Computed values

Formula, Symmetry, System, Theory, Remark, Result
O3-NaTiS₂(11-20) surface, -, 6.9 Å film, HSE06, doubtful, electron affinity 3.65 eV
Sr₂PtPd₃Si₄, No. 21, "Ni at the Pd position (Ni_Pd) (4-fold site), 1 in 9", GAM, -, density of states within about 0.4 eV of the Fermi level 0.476 states/eV per atom